Computed values

Crystal	Space group	Functional	Remark	Energy of mixing from Cs2HfBr5I and Cs2HfCl5I in the I4mm structure [meV/atom]
orthorhombic Cs₂HfBr₂Cl₃I	Fmm2, orthorhombic	DFT-LDA	doubtful: it includes the strain energy of another functional's geometry	3.265